- Cr2VS4 (space group C2/m, No. 12): r2SCAN meta-GGA 1D u_rms(Cr) at 298 K 0.073 Å, 1D u_rms(V) at 298 K 0.075 Å, 1D u_rms(S) at 298 K 0.075 Å
- alpha-Bi(SeO3)Cl, at T = 300 K: r2SCAN meta-GGA phononic part of the thermal conductivity 1.0 W/(m·K), kL (no isotope scattering) 1.0 W/(m·K), lattice thermal conductivity at a grain size of 100 nm 0.88 W/(m·K), phonon thermal diffusivity 0.57 mm²/s, isochoric heat capacity per unit volume 1.81 MJ/(m³ K), anharmonic phonon linewidth as a percentage of phonon frequency (weighted by heat capacity) 3.8